Simulation summary

| Compound | Case | Method | Remark | Ru 3d5/2 core-level binding energy (CLBE, Fermi-level reference, aligned to one measured peak) [eV] | Ru 3d5/2 binding energy shift relative to the substrate peak [eV] |
|---|---|---|---|---|---|
| bare Ru(0001) slab | surface Ru atom (bonded to 9 Ru, and to Mo of the adsorbate; level with the adsorbate-free surface's top heavy atom) beside the adsorbed product of the step MoO2Cl2 → MoO2Cl* + Cl*, adsorption density 0.99 nm⁻² | PBEsol ΔSCF on r²SCAN+rVV10 geometries | its lab check passed, but had no case like this; the product may have lower forms | 279.73 | -0.26 |